Calculated properties

According to r2SCAN, BaAg2RuF8 in P2/m has a shear modulus of elasticity of 13.2 GPa, an E-modulus of 35.9 GPa, a ν of 0.36, a mass per unit volume of 5.33 g/cm³, a modulus of hydrostatic compression of 34.7 GPa and a universal anisotropy factor AU of 2.2.